First-principles data

Task: estimate the VASP (PBEsol) result for a crystal of GeO2 grown under hydrogen at 10^−4 bar, anion share 1 and a temperature of 700 °C, with aluminum doping of 10^20 per cm³ (remark: hydrogen from H2 or its compound with the anion, whichever gives it the lower chemical potential).
Answer: position of the Fermi level at 300 K -0.00573 eV, base-10 logarithm of the compensating charge per cubic centimeter 13.67 and dopant chemical potential relative to saturation -0.244 eV

Task: estimate the VASP (PBEsol) result for lithium-doped ZnO with a dopant concentration of 10^19 cm⁻³, annealed at 800 °C after growth at 1300 °C, an anion share of 1 and a hydrogen partial pressure of 10^0 bar (remark: hydrogen from H2 or its compound with the anion, whichever gives it the lower chemical potential).
Answer: position of the Fermi level at 300 K 0.130 eV, acceptor ionization energy 0.234 eV, base-10 logarithm of the compensating charge per cubic centimeter 13.31, log₁₀ of the solubility C_sol in cm⁻³ 21.48 and dopant chemical potential relative to saturation -1.29 eV

Task: estimate the DFT code (r²SCAN) result for magnesium-doped GaN with a dopant concentration of 10^16.5 cm⁻³, annealed at 800 °C after growth at 1000 °C, an anion share of 1 and a hydrogen partial pressure of 10^−1 bar (remark: hydrogen from H2 or its compound with the anion, whichever gives it the lower chemical potential).
Answer: position of the Fermi level at 300 K 0.230 eV

Task: estimate the DFT code (r²SCAN) result for beryllium-doped AlN with a dopant concentration of 10^16.5 cm⁻³, annealed at 650 °C after growth at 650 °C, an anion share of 1 and a hydrogen partial pressure of 10^0 bar (remark: hydrogen from H2 or its compound with the anion, whichever gives it the lower chemical potential).
Answer: position of the Fermi level at 300 K 0.254 eV and acceptor ionization energy 0.284 eV